transition-state theory on r2SCAN+rVV10 predicts that H2 adsorbed on AlN(0001), with NH2 on three in four of the top Al atoms and NH3 on the rest, carrying the product of N-H* + Ru(EtCp)2 → N-Ru(EtCp)* + EtCpH (at a gas pressure of 10 Pa, in a 1.00 nm² simulation cell) (remark: not checked against measurements; the polar slab has an unscreened field; the precursor's own reaction is doubtful; the reference surface relaxed to a lower form) has a log10(θ) at adsorption-desorption equilibrium for the intact molecule, 250 °C, reactions ignored of -7.4. ωB97M-V//ωB97X-D3(BJ) gives the gas-phase dissociative ionization e⁻ + GeMe3I → GeMe2I + CH3⁺ + 2 e⁻ (remark: not checked against measurements) a minimum energy thermochemically required for the reaction at 0 K of 13.07 eV.